## bare (100) facet of CaO, reaction Ca* + SiF4(g) → [1 Si in Ca's place, with 2 F adsorbed]* + CaF2(g) at a top Ca atom (originally bonded to 5 O), periodic surface cell, 1.37 nm² in area
r²SCAN+rVV10 results
remark: not checked against measurements
ΔE_rxn of the conversion: 0.51 eV

## a-SiO2, 1.4 free OH per square nanometre, reaction Si* + 2 Ga(CH3)3(g) → [2 Ga in Si's place, with 2 CH3 adsorbed]* + Si(CH3)4(g) at a top Si atom (originally bonded to 4 O), periodic surface cell, 1.45 nm² in area
ωB97M-V//r²SCAN+rVV10 results
remark: not checked against measurements; a state may be metastable; another Si also takes a fifth neighbour, which the equation doesn't show; one patch of a glass that a learned potential made; the site is in a strained three-membered ring; the surface is metastable, as it has a lower form
ΔE_rxn of the conversion: -1.69 eV